First-principles data

MeOH adsorbed on Co(0001), with a full layer of H in fcc hollows, coverage 1.19 × 10¹⁴ cm⁻², molecular state by r²SCAN+rVV10 -> net Bader charge of the adsorbate 0.00 e, change in surface work function due to the adsorbate -0.35 eV, absolute value of the Hirshfeld magnetic moment on the adsorbate 0.01 Bohr magnetons
HF adsorbed on GaN(0001) with OH on 3/4 of the top Ga atoms and H₂O on the remaining 1/4, coverage 0.95 × 10¹⁴ cm⁻², molecular state by r²SCAN+rVV10 (remark: the slab has an unscreened polarization field; the surface is metastable, as it has a lower form) -> net Bader charge of the adsorbate -0.09 e, adsorption-induced vacuum level shift 0.31 eV